Computed values

Within r²SCAN+rVV10, KLiTlBi [R3m] is found to have a DOS at E_F with SOC of 0.06 per eV per atom.
Within r2SCAN meta-GGA, Ag5AuZn4 [C2/m] is found to have a DOS at E_F with SOC of 0.25 per eV per atom.
Ag2AuAsSe4 [I-4] was studied in r²SCAN+rVV10, where its DOS at E_F with SOC equals 0.006 per eV per atom.
TaNbMo [I4mm] was studied in r2SCAN meta-GGA, where its DOS at E_F with SOC equals 0.86 per eV per atom.
Within r²SCAN+rVV10, PdPt5Te12 [C2/m] is found to have a DOS at E_F with SOC of 0.39 per eV per atom.
NiAuAl4 [P4/mmm] was studied in r2SCAN meta-GGA, where its DOS at E_F with SOC equals 0.33 per eV per atom.
Within r²SCAN+rVV10, CaIn4SnS8 [R3m] is found to have a DOS at E_F with SOC of 0.22 per eV per atom.
Na4CuPu3S8 [R-3m] was studied in r2SCAN meta-GGA, where its DOS at E_F with SOC equals 0.80 per eV per atom.
Sc2Sn [Cmcm] was studied in r2SCAN meta-GGA, where its DOS at E_F with SOC equals 0.68 per eV per atom.
KNp2Cl8 [P-1] was studied in r²SCAN+rVV10, where its DOS at E_F with SOC equals 0.55 per eV per atom.
NbW6Mo [P4/mmm] was studied in r2SCAN meta-GGA, where its DOS at E_F with SOC equals 0.35 per eV per atom.
Within r2SCAN meta-GGA, WPt4Cu [C2/m] is found to have a DOS at E_F with SOC of 0.54 per eV per atom and a cohesive energy per atom with spin-orbit coupling (SOC) of 5.55 eV per atom.